Calculated properties

monoclinic gallium sesquioxide, F substitutional on O next to a N substitutional on O (FO–NO), charge 0, on the O site with 3 Ga at 1.84 to 1.94 Å and the O site with 4 Ga at 1.87 to 2.07 Å by DFT-r2SCAN (remark: such values missed their lab check, which had only other elements) -> ΔEB(Ga 2p) relative to the perfect crystal (initial state, mean of 2 atoms 1.6 Å from the defect centre) 0.04 eV, initial-state Ga 2p core-level shift ΔEB with respect to the perfect crystal for the atom at 2.6 Å from the defect centre -0.28 eV, initial-state Ga 2p core-level binding-energy shift relative to the perfect crystal (single atom 3.1 Å from the defect center, lower value of the 2 inequivalent sites at that distance) -0.30 eV, initial-state chemical shift of the gallium 2p binding energy, referenced to the perfect lattice, for the atom with the higher value of 2 distinct kinds lying 3.1 Å from the centre of the defect 0.52 eV
wurtzite gallium mononitride, interstitial W (Wᵢ), charge +4 by DFT-r2SCAN (remark: such values missed their lab check, which had only other elements) -> initial-state Ga 2p core-level shift ΔEB with respect to the perfect crystal for the atom at 2.4 Å from the defect centre 2.34 eV, Ga 2p BE(defective) − BE(pristine), initial state only, 2-atom mean for the lower-valued of 2 kinds of site at 2.6 Å from the defect centre 2.12 eV, initial-state chemical shift of the gallium 2p binding energy, referenced to the perfect lattice, for the atom with the higher value of 2 distinct kinds lying 2.6 Å from the centre of the defect 2.25 eV, initial-state Ga 2p core-level shift ΔEB with respect to the perfect crystal for the atom at 2.7 Å from the defect centre 2.25 eV, initial-state Ga 2p core-level shift ΔEB with respect to the perfect crystal for the atom at 3.0 Å from the defect centre 1.65 eV, ΔEB(Ga 2p) relative to the perfect crystal (initial state, mean of 2 atoms 3.6 Å from the defect centre) 1.38 eV